{"compound": "otherwise H-saturated Si(110) surface", "system": "band of the umbrella of GeH3 bonded to Si (one mode per cell) at the reacting site after the step GeH4(g) → GeH3* + H* (at two bonded surface atoms (bare Si and bare Si)), 1.3 nm² cell", "method": "DFT-PBEsol", "remark": "not checked against measurements; the product may have lower forms; rough, from few k-points", "IR intensity per cell summed over both in-plane directions [km/mol]": 150}
{"compound": "α-cristobalite SiO2(101) slab bearing 4.9 single silanols (≡Si-OH) per square nanometer of surface", "system": "band of the rock of CH3 bonded to Si (2 modes per cell) at the reacting site after the step O-H* + SiMe2(NMe2)2 → O-SiMe(NMe2)2* + CH4, 1.6 nm² cell", "method": "rev-vdW-DF2", "remark": "not checked against measurements; the product may have lower forms", "I_IR per cell (E ⊥ surface) [km/mol]": 19}